Simulation summary

Formula	System	Functional	Remark	Result
SiF adsorbed on the Rh (211) facet	-	RPBE//rev-vdW-DF2	the same calculation in rev-vdW-DF2 missed its lab check	formation energy (gas-phase references: HF, SiH4, H2) -3.28 eV
interstitial O near the interface of SiO2 on Si3N4	0.5 Å into the amorphous Si3N4 from interface 1, bonded to 2 Si at charge +1, bonded to 2 Si at charge -2, Fermi level at the VBM of amorphous Si3N4, against O2 molecules	HISS	one site in one model; not checked against measurements	ΔH_f (q = +1) -1.80 eV; ΔH_f (q = 0) -1.13 eV
SiIN(CH3)2 adsorbed on Si-terminated hexagonal MoSi2(10-11)	-	rev-vdW-DF2	this method missed its lab check	formation energy referenced to gas-phase CH4, NH3, SiH4, HI and H2 -0.97 eV
one N atom replacing one O atom in amorphous In-Ga oxide (In:Ga atomic ratio 1:2)	threefold O site in the pristine host with Ga at 1.84 Å and In at 2.11 and 2.19 Å, E_F = E_C, ½N2 and ½O2 as references	r2SCAN meta-GGA	a learned potential made the glass; not checked against measurements, and a related check on crystals missed; one site in one model; includes a lasting rearrangement of the glass	charged-state formation energy (q = +1) 5.33 eV
SiHOC(CH3)(CHC(CH3)(O)) adsorbed on Si-terminated MnP-type RhSi(011) (axes b < a < c)	-	rev-vdW-DF2	this method missed its lab check	ΔE_form (ref. CH4(g), H2O(g), SiH4(g), H2(g)) 2.08 eV
Mo(CO)5 adsorbed on the Mo (110) facet	-	r2SCAN+rVV10//rev-vdW-DF2	the same calculation in rev-vdW-DF2 missed its lab check	formation energy ΔE_f with respect to solid molybdenum and gaseous CH4, H2O and H2 5.64 eV
MoH(NH3)Cp2 adsorbed on Mo/N-terminated β-Mo2N(001)	-	RPBE//rev-vdW-DF2	the same calculation in rev-vdW-DF2 missed its lab check	formation energy ΔE_f with respect to solid molybdenum and gaseous CH4, NH3 and H2 12.67 eV
H_i near the a-ZrO2/a-Al2O3 interface	amorphous ZrO2 layer, 5.8 Å away from interface 2, bonded to 1 oxygen when the charge is +1 and to 2 zirconium when it is -1, Fermi level at the top of the valence band of amorphous ZrO2, with respect to H2 molecules	r2SCAN meta-GGA	one site in one model; not checked against measurements	ΔH_f (q = +1) -2.77 eV; ΔH_f (q = -1) 3.52 eV
HfO2/Si(001) interface with a nearby oxygen vacancy	6.5 Å into the amorphous HfO2 from interface 1, the upper (001) face of Si against HfO2, at a site bonded to 3 Hf, Fermi level at the VBM of Si, against O2 molecules	HISS	one site in one model; not checked against measurements	ΔH_f (q = +1) 4.71 eV; ΔH_f (q = 0) 6.31 eV
CH3CH(CH2)NC(CH3)NCH(CH3)CH3 on the Al/Ni-terminated (110) surface of NiAl	-	optB88-vdW//rev-vdW-DF2	the same calculation in rev-vdW-DF2 missed its lab check	formation energy (gas-phase references: CH4, NH3, H2) 5.90 eV
CH3CC adsorbed on Al-terminated Al3Ti(110)	-	rev-vdW-DF2	this method missed its lab check	formation energy w.r.t. CH4(g) + H2(g) 3.46 eV
Ru(chd) adsorbed on Ru(0001) precovered with 7.5 CO per nm²	1.59 nm² cell, chd: 1,3-cyclohexadiene	r2SCAN+rVV10//rev-vdW-DF2	the same calculation in rev-vdW-DF2 missed its lab check on clean surfaces	formation energy (reference species: Ru(s), CH4(g), H2(g)) 6.37 eV
cyclo[CH2CH2CH2CHCHCH] ring adsorbed on the Si-terminated TiSi2(111) surface (C54 structure)	-	optB88-vdW//rev-vdW-DF2	the same calculation in rev-vdW-DF2 missed its lab check	formation energy w.r.t. CH4(g) + H2(g) 5.00 eV
a-In-Ga-Zn-O (In:Ga:Zn = 1:1:2) containing an O_i defect	at a site where it rests at charge 0 as a peroxide ion, with O bonded to In at 2.17 Å, Zn at 2.25 Å, In at 2.31 Å, and O bonded to Zn at 1.95 Å, In at 2.12 Å, Fermi level at the conduction band minimum, against ½O2	HSE06 (relaxed in HSE06)	a learned potential made the glass; not checked against measurements, and a related check on crystals missed; one site in one model	charged-state formation energy (q = 0) 1.05 eV; charged-state formation energy (q = -2) -1.39 eV
adsorbed AlH2(N(CH3)3) on RuAl(100) with Al termination	-	RPBE//rev-vdW-DF2	the same calculation in rev-vdW-DF2 missed its lab check	formation energy ΔE_f with respect to solid aluminum and gaseous CH4, NH3 and H2 2.85 eV
CH2C adsorbed on Ru/Si-terminated CsCl-type RuSi(110)	-	rev-vdW-DF2	this method missed its lab check	formation energy w.r.t. CH4(g) + H2(g) 2.17 eV